{"formula": "the gas-phase dissociative ionization e⁻ + TiCl(NMe2) → TiCl⁺ + NMe2 + 2 e⁻", "xc": "B2GP-PLYP-D3(BJ)//ωB97X-D3(BJ)", "remark": "not checked against measurements", "thermochemical threshold at 0 K [eV]": 10.60}
{"formula": "initially bare Si0.5Ge0.5(100), with buckled dimers (p(2×2)), after adsorbing 8.2 Br per nm²", "case": "reaction Br(g) → Br(surface), 1.23 nm² cell", "xc": "RPBE//r2SCAN+rVV10", "remark": "r2SCAN+rVV10 missed its lab check on metals; a rebuilt layer, which a real surface needn't reach; one random arrangement of the alloy", "ΔEr averaged over coverage from 0 to this value [eV]": -2.47}
{"formula": "4H-SiC", "case": "Be-on-C substitution (BeC), at a cubic (k) C lattice site, total spin moment 2 μB in the 0 charge state and 1 μB in the -1 charge state", "xc": "r2SCAN + one-dimensional multiphonon theory with HSE06 coupling", "remark": "the same atoms are lower as another defect; the spin is unsure; from an extrapolated curve; other routes probably dominate; such values missed their lab check badly, and real capture can be far faster", "σn (direct multiphonon, 300 K, q = 0) [cm²]": 1.4e-19, "hole capture cross section by direct multiphonon emission at 300 K for the defect in charge state -1 [cm²]": 2.2e-17}
{"formula": "gaseous Hf(NMe2)4(NCMe)", "case": "NCMe: acetonitrile", "xc": "PBE0-D3(BJ)", "shortest centre–ligand Hf–N bond length [angstrom]": 2.048, "maximum centre–ligand Hf–N bond distance [angstrom]": 2.487, "intrinsic atomic orbital (IAO) charge of the central Hf atom [e]": 1.35, "central-atom Hf charge from Bader charge analysis [e]": 2.49}
{"formula": "amorphous HfO₂ surface bearing 6.7 OH groups per nm²", "case": "reaction [C5H13O2Si]* + Hf(NEtMe)4 → NEtMe* + [C5H13O2Si]Hf(NEtMe)3* (Hf(NEtMe)4 = tetrakis(ethylmethylamido)hafnium) at a full inhibitor layer of trimethoxy(propyl)silane (bound by Si(nPr)(OMe)3 + H* → SiC5H13O2* + CH4O; 2.5 per nm²), lateral cell area 1.19 nm², under 10 Pa of gas", "xc": "transition-state theory on HSE06-D3(BJ)//r2SCAN+rVV10", "remark": "not checked against measurements; from a constrained structure, not a true saddle; one patch of a glass that a learned potential made; the final products' energy is unknown; with estimated vibrations", "log10 of the net rate per site in s⁻¹ at 150 °C, ignoring competing reactions": -31.9, "log10 of the net rate per site in s⁻¹ at 250 °C, ignoring competing reactions": -27.2, "log10 of the net rate per site in s⁻¹ at 350 °C, ignoring competing reactions": -24.0}
{"formula": "reaction Mo(CH2CHCH2)Cp(CO)2* + H* → MoCp(CO)2* + CH3CHCH2* on Mo(110)", "xc": "optB88-vdW//rev-vdW-DF2", "remark": "this method puts whole depositions too far uphill", "ΔEr (each adsorbed species calculated separately) [eV]": -0.72}
{"formula": "CH₂CCH₂ dissociation into CH₂C and CH₂ on the Ni-terminated (100) surface of δ-Ni₂Si (lattice axes b < a < c)", "xc": "r2SCAN+rVV10//rev-vdW-DF2", "remark": "the same calculation in rev-vdW-DF2 missed its lab check", "energy barrier for the surface reaction from the adsorbed initial state [eV]": 0.97, "TS energy vs. gas-phase reactant [eV]": -1.00}
{"formula": "gaseous PHF⁺", "case": "singlet, cation of: fluorohydridophosphorus", "xc": "ωB97X-D3(BJ)", "ZPE correction [eV]": 0.277}
{"formula": "gas-phase dissociative ionization e⁻ + Ru(C6H6)(cod) → Ru(C6H6)⁺ + cod + 2 e⁻", "case": "cod: 1,5-cyclooctadiene", "xc": "PBE0-D3(BJ)//ωB97X-D3(BJ)", "remark": "not checked against measurements", "thermochemical threshold at 0 K [eV]": 9.89}
{"formula": "model native oxide of Cu: Cu₂O(100), bridging OH coverage 5.6 per nm²", "case": "full inhibitor layer of butylphosphonic acid (bound by BuPO3H2 + OH* → PC4H10O3* + H2O), surface cell area 1.43 nm², 5.6 molecules nm⁻²", "xc": "rev-vdW-DF2//r2SCAN+rVV10", "remark": "r2SCAN+rVV10 missed its lab check on layers' densities and losses", "average reaction energy per molecule [eV]": -0.94, "energy change on re-adsorption of the most loosely bound inhibitor molecule [eV]": -0.94}
{"formula": "corundum (Al₂O₃)", "case": "defect pair of the O vacancy and a N-on-O substitution (VO–NO), minimum-energy configuration at every charge state", "xc": "DD-r2SCAN", "remark": "not checked against measurements", "(+/0) level relative to the valence band maximum [eV]": 5.09, "pressure coefficient of the (+1/0) transition level relative to the valence band maximum [meV/GPa]": -13, "pressure coefficient of the depth of the (+1/0) charge transition level below the conduction band edge [meV/GPa]": 64}
{"formula": "bare Ru(0001) vs. a-SiO₂ (4.1 OH/nm²)", "case": "initial uptake of dicarbonyl(cyclopentadienyl)(ethyl)ruthenium after the inhibitor (dimethylamino)trimethylsilane (100 Pa; a layer with a one-molecule gap in each cell wherever it stays), p_precursor = 10 Pa", "xc": "transition-state theory on r2SCAN+rVV10 (no better than guessing on published processes)", "remark": "this method missed its lab check on sticking probabilities; first steps on ideal surfaces, not a film's selectivity; one patch of a glass that a learned potential made; the slab has a lower form; this approach missed its lab check on selectivity; uptake on Ru(0001) may be too high; uptake on SiO2 may be too high", "log10 of the Ru(0001)/SiO₂ uptake rate ratio at 150 °C": 19.6, "log10 of the Ru(0001)/SiO₂ uptake rate ratio at 250 °C": 16.3}
{"formula": "otherwise H-covered Si(001)-2×1", "case": "reaction GeH3CH3(g) → GeH2CH3* + H* (dissociative adsorption) at the two atoms of one dimer (bare Si and bare Si), 2.36 nm² cell", "xc": "RPBE//r2SCAN+rVV10", "remark": "r2SCAN+rVV10 missed its lab check on barriers", "barrier height referenced to the adsorbed state [eV]": 0.34, "ETS − E(separated reactants) [eV]": 0.31, "backward reaction barrier [eV]": 2.15}
{"formula": "trigonal YOF", "case": "B-on-F substitution (BF), μi = μi(pure element) for every species", "xc": "rev-vdW-DF2 with HSE06 band edges", "remark": "an unsure finite-size correction; not checked against measurements", "formation energy (EF = Eg/2) [eV]": 7.16, "stable charge state q at midgap EF [e]": 4}
{"formula": "an isolated pair of neutral Sn and Pb atoms", "case": "lowest electronic state found, relative to the separate atoms", "xc": "scalar-relativistic PBE0", "remark": "not checked against measurements; lacks spin-orbit coupling, which matters here", "V(r = 1.2 Å) [eV]": 145.2, "V(r = 1.3 Å) [eV]": 93.51, "V(r = 1.4 Å) [eV]": 60.51, "V(r = 1.5 Å) [eV]": 39.21, "V(r = 1.6 Å) [eV]": 25.28, "V(r = 1.8 Å) [eV]": 9.967}
{"formula": "elementary step *Al(CH₃CH(CH₂)CH₃)(Me-amd) → *Al(CH₃CH(CH₂)CH₃) + *Me-amd on the Al/Rh termination of RhAl(110)", "case": "Me-amd: N,N'-dimethylacetamidinate", "xc": "harmonic transition-state theory on rev-vdW-DF2", "remark": "this method missed its lab check on barriers; DFT didn't follow the whole path", "log₁₀ of the forward rate constant kf (s⁻¹) at 200 °C": 7.0, "log₁₀ of the forward rate constant kf (s⁻¹) at 300 °C": 8.0, "log₁₀ of the forward rate constant kf (s⁻¹) at 400 °C": 8.7, "lg(k_rev/s⁻¹) at 300 °C, site-normalised, unit coverages": 10.1}
{"formula": "amorphous In-Ga-Zn oxide (In:Ga:Zn = 2:1:2)", "case": "In atom (bonded to 5 O; 3.61 Å from the defect) at interstitial H (charge -1; as a hydroxyl; nearest metals Zn at 2.3 Å, Zn at 2.4 Å, In at 2.5 Å, In at 2.7 Å and In at 3.3 Å)", "xc": "LAK on r2SCAN geometries", "remark": "such values missed their lab check, which had only other elements; a learned potential made the glass; metals trap two of the electrons, and in HSE06 such forms are almost never as stable as charge +1; includes a lasting rearrangement of the glass", "¹¹⁵In quadrupolar coupling constant C_Q [MHz]": 196}
{"formula": "indium gallium oxide (amorphous, 1 In per 1 Ga)", "case": "O atom (neighbours Ga at 1.84 Å (which has 4 O), Ga at 1.85 Å (4 O), In at 2.10 Å (6 O)), quenched sample no. 4, free of defects", "xc": "r2SCAN meta-GGA", "remark": "not checked against measurements; a learned potential made the glass", "ΔEB(O 1s, initial state) with respect to the pristine-film O average [eV]": 0.01}
{"formula": "gaseous RuH2(PF3)4", "xc": "PBE0-D3(BJ)", "total dipole moment [D]": 0.02, "HOMO level [eV]": -8.70, "theoretical HOMO/LUMO gap, ΔE(H-L) [eV]": 7.97, "vibrational energy at 0 K [kJ/mol]": 154.5, "S⦵ at 298 K [J/(mol K)]": 637}
{"formula": "WO2 adsorbed on W(110)", "xc": "detailed balance with unit sticking on optB88-vdW//rev-vdW-DF2", "remark": "the same calculation in rev-vdW-DF2 missed its lab check on binding energies", "log10 k_des (s⁻¹) at 200 °C": -49.2, "log10 k_des (s⁻¹) at 300 °C": -37.5, "log10 k_des (s⁻¹) at 400 °C": -29.3}
{"formula": "intermediate of the gas-phase reaction SiCl(CH3)3 + Si(NH2)4 → Si(CH3)3(NH2) + SiCl(NH2)3", "case": "singlet, whose only reacting bonds are the old Si-N and the new Si-N; second reactant: a molecular model of an amino group; surface modeled: silicon nitride", "xc": "r2SCAN-D4//ωB97X-D3(BJ)", "remark": "not checked against measurements", "enthalpy minus the summed enthalpies of the isolated reactants, all at 298 K [kJ/mol]": 3.4}
{"formula": "gaseous CuCl", "case": "name: copper monochloride", "xc": "r2SCAN-D4//ωB97X-D3(BJ)", "ionization energy without geometry relaxation [eV]": 9.82}
{"formula": "zinc blende Zn₀.₆₇Mg₀.₃₃O doped with 8.33% Sr on the cation sites", "case": "fully relaxed, single Zn₂₈Mg₁₆Sr₄O₄₈ SQS", "xc": "r2SCAN+rVV10", "effective coordination number (ECN) of Zn": 4.0, "mean bond length around Zn [angstrom]": 1.979, "effective coordination number (ECN) of Mg": 4.0, "mean bond length around Mg [angstrom]": 1.966, "effective coordination number (ECN) of Sr": 4.0, "mean bond length around Sr [angstrom]": 2.330}
{"formula": "amorphous SiO₂ surface bearing 4.1 OH groups per nm²", "case": "reaction O-[C3H9Si]* + Ru(acac)3 → O-Ru(acac)2* + [C3H9Si]acac (Ru(acac)3 = tris(acetylacetonato)ruthenium) at a full inhibitor layer of (dimethylamino)trimethylsilane (bound by SiMe3(NMe2) + H* → SiC3H9* + C2H7N; 2.8 per nm²), less one molecule per cell,, slab cell with a surface area of 1.45 nm²", "xc": "optB88-vdW//r2SCAN+rVV10", "remark": "not checked against measurements; a higher saddle may lie on the way; crowded by its periodic images; one patch of a glass that a learned potential made; the slab has a lower form", "surface reaction barrier starting from the adsorbed state [eV]": 3.35}
{"formula": "the gas-phase ion-pair formation e⁻ + B2Cl4 → BCl2⁺ + BCl2⁻ + e⁻", "case": "parent molecule: diboron tetrachloride", "xc": "ωB97M-V//ωB97X-D3(BJ)", "remark": "not checked against measurements", "thermochemical threshold at 0 K [eV]": 10.19}
{"formula": "Co", "sg": "Fm3̄m", "case": "freestanding (100) thin film (t = 1.21 nm), thickness of 7 atomic planes", "xc": "DFT (PBEsol)", "Fermi-level DOS per atom [states/(eV atom)]": 1.21}
{"formula": "fluorinated monoclinic HfO2(-111), with 18.3 F per nm²", "case": "reaction Hf* + 4 F* + 2 Ga(NMe2)3(g) → Hf vacancy + HfF2(NMe2)2(g) + 2 GaF(NMe2)2(g) at a top Hf atom (originally bonded to already come out onto the surface, 6.3 Å from its site, and has 6 F), in a rebuilt form of the surface, 1.31 nm² cell", "xc": "RPBE//r2SCAN+rVV10", "remark": "r2SCAN+rVV10 missed its lab check on which materials etch; the surface has many rebuilt forms, and lower ones may exist; the surface is metastable, as it has a lower form", "overall ΔE per removed atom [eV]": 1.65}
{"formula": "indium gallium oxide (amorphous, 3 In per 1 Ga)", "case": "O atom (neighbours Ga at 1.84 Å (which has 4 O), In at 2.11 Å (5 O), In at 2.21 Å (6 O); 2.57 Å from the defect) at an O vacancy (charge 0; the missing O was bonded to 2 In and 2 Ga; nearest metals Ga at 1.8 Å, In at 1.9 Å, Ga at 2.2 Å, In at 2.7 Å and Ga at 3.3 Å), 1 eV broadening, energies calibrated against the measured ZnO peak", "xc": "r2SCAN with half a core hole", "remark": "not checked against measurements; a learned potential made the glass; it may ionize in a larger cell", "σ_peak (O K-edge absorption, 1st of 3 peaks) [Mb]": 1.25, "O K-edge XAS intensity at the top of peak 2 of 3 (as a cross section) [Mb]": 0.85, "O K-edge XANES peak cross-section (peak 3 of 3) [Mb]": 0.59}
{"formula": "polar orthorhombic (Pca21) HfO2 with Gd on 12.5% of the cation sites and compensating vacancies on 3.12% of the O sites", "case": "(111) film at +2% biaxial strain, one quasi-random Hf28Gd4O62 cell, single domain, axis 1 the long one and 3 along the polarization as counted from fluorite", "xc": "r2SCAN+rVV10", "remark": "functionals disagree widely", "clamped-ion piezoelectric constant e33 [C m⁻²]": 0.47, "e33^int [C m⁻²]": -1.40}
{"formula": "gaseous SiH(NMe2)", "case": "name: (dimethylamido)hydridosilicon", "xc": "CCSD(T)//ωB97X-D3(BJ)", "remark": "not checked against measurements; more diffuse functions might bind the anion more; the ion is at best metastable", "electron affinity E(optimized neutral) − E(optimized anion) [eV]": 0.06, "vertical detachment energy of the anion [eV]": 0.21}
{"formula": "the second transition state in the aqueous oxidation of the Si-Ge bond of SiH2F-GeH3 (a cluster model of SiGe) by peracetic acid", "case": "3 further explicit waters, etchant at 1 mol/L, multistep oxidation; at this point: Si-O forms, Ge-O forms, Si-Ge breaks and O-O breaks", "xc": "B3LYP-D4/C-PCM", "distance between the central Si and the leaving Ge [angstrom]": 2.494, "imaginary-mode frequency νi (magnitude) [1/cm]": 485, "forming Si–O bond distance [angstrom]": 2.838, "∠(forming bond, bond to LG) [deg]": 105}
{"formula": "indium zinc oxide (amorphous, 1 In per 3 Zn)", "case": "Zn atom (neighbours O at 1.92, 1.94 and 1.96 Å; H at 1.63 Å; nearest metal Zn at 2.85 Å; 1.63 Å from the defect) at interstitial H (charge 0; as H on metal; nearest metals Zn at 1.6 Å, Zn at 1.7 Å, Zn at 2.8 Å, In at 2.9 Å and Zn at 3.4 Å)", "xc": "r2SCAN meta-GGA", "remark": "a learned potential made the glass; the structure isn't a minimum in HSE06; this form is never the stable one in HSE06", "integrated s spin density within the atom's PAW sphere [electrons]": -0.014, "p-orbital spin population in the atom's PAW sphere [electrons]": -0.010, "nd↑ − nd↓ in the atom's PAW sphere [electrons]": 0.109}